First-principles data

the gas-phase dissociative ionization e⁻ + WO → W + O⁺ + 2 e⁻ | r2SCAN-D4//ωB97X-D3(BJ) (remark: not checked against measurements; includes a large, rough spin-orbit shift; a ground state's spin is unsure) | thermochemical threshold at 0 K: 20.62 eV
the gas-phase dissociative electron attachment e⁻ + CH2=CHCN → CH2CCN⁻ + H, parent molecule: acrylonitrile | ωB97M-V//ωB97X-D3(BJ) (remark: not checked against measurements) | thermochemical threshold at 0 K: 2.50 eV
gas-phase ion-pair formation e⁻ + Hdmap → dmap⁺ (rearranged) + H⁻ + e⁻, parent molecule: 1-dimethylamino-2-propanol, dmap: 1-dimethylamino-2-propoxyl radical | CCSD(T)//ωB97X-D3(BJ) (remark: not checked against measurements) | thermochemical threshold at 0 K: 8.49 eV
the gas-phase dissociative ionization e⁻ + Fe(CO)3(NMe3) → Fe(CO)3 + NMe3⁺ + 2 e⁻ | PBE0-D3(BJ)//ωB97X-D3(BJ) (remark: not checked against measurements) | thermochemical threshold at 0 K: 8.93 eV
gas-phase electron-impact dissociative ionization e + Pt(CO)<sub>3</sub> → Pt(CO)<sub>2</sub>⁺ + CO + 2e | r2SCAN-D4//ωB97X-D3(BJ) (remark: not checked against measurements) | thermochemical threshold at 0 K: 10.53 eV
gas-phase EI fragmentation TiBr<sub>2</sub> + e⁻ → [TiBr]⁺ + Br + 2e⁻ | PBE0-D3(BJ)//ωB97X-D3(BJ) (remark: not checked against measurements) | thermochemical threshold at 0 K: 11.34 eV
gas-phase ion-pair formation e⁻ + Ti(OiPr) → Ti⁺ + OiPr⁻ + e⁻ | ωB97M-V//ωB97X-D3(BJ) (remark: not checked against measurements; unsure, as CCSD(T) disagrees; a ground state's spin is unsure) | thermochemical threshold at 0 K: 8.75 eV
gas-phase ion-pair formation e⁻ + GeMeF → GeMe⁺ + F⁻ + e⁻ | r2SCAN-D4//ωB97X-D3(BJ) (remark: not checked against measurements) | thermochemical threshold at 0 K: 9.27 eV